Calculated properties

| crystal | functional | remark | result |
|---|---|---|---|
| N(CH<sub>3</sub>)<sub>3</sub> loss from AlH(N(CH<sub>3</sub>)<sub>3</sub>)* to give AlH* + N(CH<sub>3</sub>)<sub>3</sub>* on copper (111) | optB88-vdW//rev-vdW-DF2 | the same calculation in rev-vdW-DF2 missed its lab check | activation barrier from the adsorbed reactant 0.64 eV |
| SiI<sub>2</sub>(CH<sub>3</sub>)<sub>2</sub>(a) → SiI(CH<sub>3</sub>)<sub>2</sub>(a) + I(a) on the Mo(110) facet | optB88-vdW//rev-vdW-DF2 | the same calculation in rev-vdW-DF2 missed its lab check; it probably has a faster way to split; further bonds break past the saddle | activation barrier from the adsorbed reactant 0.02 eV; energy of the transition state relative to the gas-phase reactant -1.49 eV |